First-principles data

rev-vdW-DF2 predicts that atomic O adsorbed on Mo(321) precovered with 7.2 Cl per nm² (1.11 nm² cell) has a net adsorbate charge (Bader partitioning of the electron density) of -1.06 e, an adsorbate-induced work function change of 0.03 eV and a harmonic ν_max of the adsorbate of 508 cm^-1.
r2SCAN+rVV10 predicts that the band of the antisymmetric C-H stretch of CH3 bonded to two Al (the lower in wavenumber of 2 such; one mode per cell) at the reacting site after the step O-SiMe3* + Al2Me6 → O-Al2Me5* + SiMe4 (earlier: SiMe3(NMe2) binds at O-H and loses NMe2 as HNMe2) on OH-terminated α-cristobalite SiO2(101) with 4.9 single Si-OH groups per nm² (simulation cell of 1.6 nm²) (remark: the product may have lower forms) has a d_avg of the bonds involved in the stretching mode of 1.096 angstrom and an axial component of the bond's Cartesian interatomic force constant of 29.9 eV/Å².
r2SCAN+rVV10 predicts that the reaction Ga-O + HF → Ga-F + H-O of one molecule with one Ga-O bond in amorphous Ga2O3 network (Ga–O site (1.78 Å, chosen for a low product energy), product: attacked Ga bonded to 4 O, leaving O to 2 Ga, angle 140° relative to the bond) (remark: a learned potential made the glass; other bonds change too; the molecule falls apart with no barrier; the attacked bond doesn't fully break) has a distance of the departing oxygen atom from the attacked gallium atom of 1.93 angstrom, an interatomic distance from the attacked Ga center to the F of the reacting molecule of 1.92 angstrom, a F(molecule)–H(transferred) distance of 2.09 angstrom and a distance between the leaving-group oxygen and the transferring hydrogen of 0.99 angstrom.
PBEsol predicts that polar orthorhombic (Pca21) Hf0.25Zr0.75O2 with Ti on 3.12% of the cation sites (unstressed, disorder represented by a single Zr24Hf7TiO64 quasirandom cell) (remark: not checked against measurements) has a bulk modulus (Voigt–Reuss–Hill average) of 201 GPa and a shear modulus (Voigt–Reuss–Hill average) of 104 GPa.
HSE06 ΔSCF on r2SCAN geometries gives a Zn atom (neighbours O at 1.91, 1.92 and 2.09 Å; H at 1.67 Å; nearest metal Zn at 2.69 Å; 1.67 Å from the defect) at interstitial H (charge -1; as H on metal; nearest metals Zn at 1.7 Å, Zn at 1.7 Å, Zn at 2.5 Å, Zn at 2.7 Å and In at 3.0 Å) in a-In–Ga–Zn–O with cation ratio In:Ga:Zn = 2:1:3 (remark: not checked against measurements; a learned potential made the glass; usually not the lowest form at this charge; includes a lasting rearrangement of the glass; without the cell's charged background, about 0.2 eV higher per unit of positive charge) a Zn 2p core-level shift (CLS) from the mean Zn binding energy in the pristine film of 0.21 eV.
LAK on r2SCAN geometries predicts that an O atom (bonded to 3 Ga; 2.62 Å from the defect) at an O vacancy holding one H (charge -1; as H on metal; the missing O was bonded to 2 Ga and 1 Zn; nearest metals Ga at 1.6 Å, Zn at 1.8 Å, Ga at 3.1 Å, Zn at 3.4 Å and Ga at 3.5 Å) in a-Ga-Zn-O (cation ratio Ga:Zn = 2:1) (remark: such values missed their lab check; a learned potential made the glass; metals trap two of the electrons) has a ¹⁷O quadrupolar coupling constant C_Q of 4.23 MHz.
DD-RSH-CAM gives P on Al's site in Al8SbAs7 (space group F-43m) (an ordered alloy, on the 16e site with 3 As + 1 Sb neighbours at a mean 2.49 Å) a distance between P and its nearest neighbor As in the +2 charge state of 2.38 angstrom, a displacement of P from the lattice site in charge state +2 of 0.03 angstrom, a distance between P and its nearest neighbor As in the +1 charge state of 2.41 angstrom, a displacement of P from the lattice site in charge state +1 of 0.02 angstrom, a distance between P and its nearest neighbor As in the 0 charge state of 2.44 angstrom and a displacement of P from the lattice site in charge state 0 of 0.09 angstrom.
HISS predicts that the O-P pair (O_i–P_Si) in β-silicon nitride (space group #176) (total magnetic moment 0 μB for q = +1 and 1 μB for q = 0, metastable configuration at q = +1) (remark: it has rearranged away from the named sites; a lower electronic state was found; the pair isn't bound at some charges; the carrier changes its orbital on the way; one vibration describes it poorly; such barriers missed their lab check, and real ones can be far lower) has a height of the crossing point above the initial-state minimum in the configuration coordinate diagram, hole capture at q = 0 of 0.62 eV.
r2SCAN predicts that a substrate-free layer, 3.11 nm thick, parallel to the (111) plane of iridium (space group #225) (14 atomic layers thick, top surface covered by an ordered fluorine overlayer at 7.8 atoms nm⁻²) (remark: this method missed its lab check on elements' work functions) has a work function Φ averaged over both faces of 6.56 eV.
HSE06 on r2SCAN geometries predicts that an O atom (bonded to 2 In and 1 Ga at 1.91 to 2.17 Å) in a-In–Ga–Zn–O with cation ratio In:Ga:Zn = 3:2:1 (quenched structure 5, no defects) (remark: such values missed their lab check; a learned potential made the glass) has a ¹⁷O quadrupolar coupling constant C_Q of 2.32 MHz.
PBE0-D3(BJ)//ωB97X-D3(BJ) predicts that the gas-phase ligand exchange WF6 + In(CH3)3 → W(CH3)F5 + In(CH3)2F (remark: not checked against measurements) has an enthalpy of reaction at 298 K of 52.4 kJ/mol.
r2SCAN predicts that vanadium (V, which isn't a vacancy) on Si's site next to a vacancy of C in 4H-SiC (space group P63mc) (on the hexagonal site of C and the hexagonal site of Si, net spin 1 μB at charge 0 and 0 μB at charge -1) (remark: the spin is unsure; this method missed its lab check) has a transition level ε(0/−) measured from the VBM of 1.27 eV and a transition level ε(0/−) measured down from the CBM of 1.33 eV.
LAK on r2SCAN geometries gives a Zn atom (bonded to 4 O; 3.58 Å from the defect) at an O vacancy holding one H (charge -1; as H on metal; the missing O was bonded to 2 In and 1 Zn; nearest metals In at 1.7 Å, Zn at 1.8 Å, In at 2.6 Å, Zn at 2.8 Å and In at 3.0 Å) in a-In-Zn-O (cation ratio In:Zn = 1:5) (remark: such values missed their lab check; a learned potential made the glass; it may ionize in a larger cell; metals trap two of the electrons, and in HSE06 such forms are almost never as stable as charge +1) a ⁶⁷Zn quadrupolar coupling constant C_Q of 9.0 MHz.
r2SCAN ΔSCF on r2SCAN+rVV10 geometries predicts that a Ru atom (in a molecule with no bond to the surface; bonded to 10 C) of intact adsorbed Ru(EtCp)2 on H/Ru(0001) (1 ML, fcc hollow) (surface coverage 0.99 nm⁻²) (remark: not checked against measurements; a charge-transfer final state, so the main line may lie higher; less sure for a transition metal in a compound) has a core-level Ru 3d5/2 binding-energy shift (relative to Ru bonded to 10 C in gaseous Ru(EtCp)2, after adding the adsorbate-free surface's work function) of -0.59 eV and a final-state (screening) part of the Ru 3d5/2 shift (relative to Ru bonded to 10 C in gaseous Ru(EtCp)2, after adding the adsorbate-free surface's work function) of -1.17 eV.
PBEsol predicts that a single Mg adatom at an A-type step on Mg(0001) has a step-foot site energy referenced to the terrace of -0.744 eV.
rev-vdW-DF2 predicts that the reaction Rh(EtCp)(cod)* + O* → Rh(cyclo[CCH2CH2CHCHCH2CH2CH])(EtCp)* + OH* on Rh(100) (cod: 1,5-cyclooctadiene) (remark: this method puts whole depositions too far uphill; an adsorbed state has a lower form, perhaps behind a barrier; an adsorbate's ring lies on the surface, and has nearly left its metal) has a ΔE of reaction with adsorbates at infinite separation of -2.18 eV.
rev-vdW-DF2//r2SCAN+rVV10 gives the removal of one surface atom as Si(g) on initially unpassivated, dimerized silicon (100) in the buckled p(2×2) structure, after adsorbing 1.7 sulfur atoms per nm² (cell area 1.18 nm²) (remark: not checked against measurements; an upper bound) a removal energy at the easiest site found, with any ligands taken from the surface of 4.94 eV.
ωB97M-V/C-PCM//B3LYP-D4 gives the rupture of the Si–Si bond in SiH(OH)2-SiH3 (a cluster representing silicon) by hydrolysis in aqueous medium with H3PO4 as promoter (3 extra explicit H2O, [etchant] = 1 M, associative alternative to the lowest pathway found) (remark: this method missed its lab check) a free energy of activation ΔG_act (25 °C, max. rise from reactants or any prior minimum) of 107.7 kJ/mol.
RPBE//rev-vdW-DF2 predicts that Al(CH3)2Cl(ads) → Al(CH3)Cl(ads) + CH3(ads) on the Al-terminated (100) surface of RuAl at a PF3 precoverage of 1.9 nm⁻² (A = 1.07 nm²) (remark: an adsorbed state may be short-lived; the surface itself rearranges) has a forward activation barrier from the adsorbed reactant of 0.69 eV.
r2SCAN on HSE06 geometries predicts that the C-Al pair (CB–AlB) in h-boron nitride (at the measured lattice, charge 0, spin 1/2, about C1 symmetry, nucleus: Al with 4 N at 1.75 to 2.09 Å, part of the defect, 2.72 Å from the atom with the most spin) has an e²qQ/h of ²⁷Al of 17.1 MHz and a N↑ − N↓ in the atom's Voronoi cell of 0.023 electrons.
rev-vdW-DF2 gives Ni(cyclo[CCHCHCHCH])Cp adsorbed on Al-terminated Ni2Al3(10-11) a net adsorbate charge (Bader partitioning of the electron density) of -3.16 e, a ΔΦ upon adsorption (1 adsorbate per 1.93 nm²) of -0.08 eV and a harmonic ν_max of the adsorbate of 3120 cm^-1.
one-shot HSE06 on r2SCAN+rVV10 orbitals and geometries predicts that a vacuum-separated HfO2 (001) slab containing 2 cation planes and constructed from the non-centrosymmetric orthorhombic structure (space group Pca2_1) (polar axis along c, 2 H2O adsorbed on each surface per 26 Å² cell) (remark: not checked against measurements; it may have no barrier to the lower form; sensitive to the arrangement of H; only metastable; the k-mesh can miss a band edge) has an E_ea relative to the bulk conduction-band edge (positively polarised face) of -0.03 eV and an electron affinity χ of the negatively poled surface, referenced to the bulk conduction band minimum of 0.35 eV.
r2SCAN ΔSCF predicts that the Mg-B pair (MgAl–BAl) in aluminum nitride (charge -1, atom: Mg with 4 N at 2.01 to 2.07 Å, part of the defect) (remark: such values missed their lab check, which had only other elements; the frozen core may make Mg's shifts 10 to 20% too large) has a Mg 2p core-level shift with respect to Mg_Al in the -1 charge state of 0.11 eV, an initial-state Mg 2p binding-energy shift with respect to the Mg_Al defect with charge -1 of 0.13 eV and a Mg 2p XPS shift due to final-state effects (referenced to magnesium substituting for aluminum in the -1 charge state) of -0.02 eV.
binary-encounter-Bethe (BEB) theory on Hartree-Fock orbitals with an ωB97M-V threshold gives gaseous Mg(OH)(acac) (name: (acetylacetonato)(hydroxo)magnesium) (remark: not checked against measurements) an electron-impact ionisation rate coefficient for Maxwellian electrons at kT = 2 eV of 3.4e-16 m³/s, an electron-impact ionisation rate coefficient for Maxwellian electrons at kT = 3 eV of 2.7e-15 m³/s, an electron-impact ionisation rate coefficient for Maxwellian electrons at kT = 5 eV of 1.9e-14 m³/s and an electron-impact ionisation rate coefficient for Maxwellian electrons at kT = 10 eV of 1e-13 m³/s.
HISS gives an Al vacancy near the interface of pseudomorphic Al0.25Ga0.75N on GaN(0001) (6.1-Å depth in Al0.25Ga0.75N relative to interface 2, where Al0.25Ga0.75N meets the (000-1) N-face of GaN, 4 bonds to N) (remark: one site in one model; the defect moves or rebonds away from this site; the same calculation in HSE06 missed its lab check) a U_eff = E(q+1) + E(q−1) − 2E(q) at q = +3 of 1.11 eV.
r2SCAN+rVV10 gives a polar Pca2_1 Hf0.5Zr0.5O2(001) slab between the Ta faces of two TaN(111) electrodes shorted together (8 cation planes thick, ordered alloy, rock-salt TaN strained to fit the film, abrupt single-domain model, polarization counted from cubic fluorite, with 1/2 O removed and 1/2 F added for each outermost cation at its top interface, at the bottom electrode) (remark: this method missed its lab check; an electrode reconstructed; includes any change in the interface's bonding) a change in electron Schottky barrier height on polarization reversal (P away from minus toward the electrode) of -0.91 eV and an effective interfacial screening length of -0.065 angstrom.
r2SCAN gives ZB AlN containing 12.5% magnesium and 12.5% zirconium (cation basis) (unstressed, disorder represented by a single Al36Mg6Zr6N48 quasirandom cell) (remark: not checked against measurements) a relative energy with respect to the wurtzite phase of 38.3 meV per formula unit.
LDA gives rock-salt-structured CaO with Ca-site Zn substitution (8 in 16 f.u.) (one SQS realization, zero-stress geometry, s.g. P1, a ≤ b ≤ c in pseudocubic notation) (remark: not checked against measurements; includes local shifts around the defects) an average Ca polar off-centering along a of 0.008 angstrom, a polar displacement parallel to b averaged over calcium sites of 0.003 angstrom, a mean Ca polar displacement along the c axis of 0.007 angstrom and an ionic polarization calculated from formal charges of 3.9 μC cm⁻².
PBEsol on r2SCAN+rVV10 geometries predicts that an isolated slab with 6 metal-atom layers built from bulk P42/nmc ZrO2 in the (101) orientation (indexed on a 3.6 × 3.6 × 5.2 Å cell, with 2 H2O taken up on each face, doped with 1 Ti for Zr per 45 Å² cell, dopants in the outermost cation layer) (remark: the same calculation in r2SCAN+rVV10 missed its lab check) has an energy of Ti segregation from the film's central layers (negative if exothermic) of -0.500 eV per Ti.
ωB97M-V/C-PCM//B3LYP-D4 gives SiCN etching by aqueous OH⁻ plus N(CH3)4⁺ (cluster Si(CH2SiH3)(OH)2-NHSiH3, Si-N bond broken) (3 more waters included explicitly, 1 mol dm⁻³ etchant with its components already associated, proceeds associatively, not by the lowest path found) (remark: this method missed its lab check; ωB97M-V's Si-N barriers are far below those from measured etch rates) a free energy of activation ΔG_act (25 °C, max. rise from reactants or any prior minimum) of 74.1 kJ/mol.
r2SCAN+rVV10 gives the etch step *ZrBr + HBr(g) → *ZrBr-Br + H (on 1 O), where Br is shared with Zr (HBr splitting its H-Br bond; once the site has reacted with 1 HBr) on clean m-ZrO2 (001) surface (in-plane cell area of 1.07 nm²) (remark: the surface is metastable, as it has a lower form) a highest occupied orbital energy of the initial slab on the absolute vacuum scale of -7.57 eV, a slab LUMO energy vs. vacuum before the reaction step of -3.65 eV and a Δμ_z per cell (surface with adsorbed products − initial surface, z pointing out of the surface) of -0.03 e Å.
r2SCAN ΔSCF on HSE06 geometries predicts that an added F atom (bonded to 1 Al at 1.74 Å; 2.1 Å into the amorphous Al2O3 from the interface) at an As dangling bond (backed by two Ga and one In) with added F (charge 0; 0.3 Å into the amorphous Al2O3 from the interface) in a stack of Al2O3 on In0.5Ga0.5As(110) (remark: atoms' shifts narrowly missed their lab check; one small model of the interface; the alloy is an ordered stand-in; the passivant doesn't stay bonded at the defect; the defect has rebonded away from its first site) has a F 1s line position on the binding-energy scale (In0.5Ga0.5As VBM at zero, calibrated to one measured line) of 685.06 eV.